Calculated properties

Task: estimate the RPBE//rev-vdW-DF2 result for the reaction HCOO* → HCO* + O* on Mo(110).
Answer: forward activation barrier from the adsorbed reactant 0.19 eV

Task: estimate the r²SCAN+rVV10//rev-vdW-DF2 result for the splitting of adsorbed Ta(NH)F4 into adsorbed TaNF4 and one hydrogen adatom on the nitrogen-terminated (10-11) plane of epsilon-phase TaN (remark: the same calculation in rev-vdW-DF2 missed its lab check).
Answer: forward activation barrier from the adsorbed reactant 0.99 eV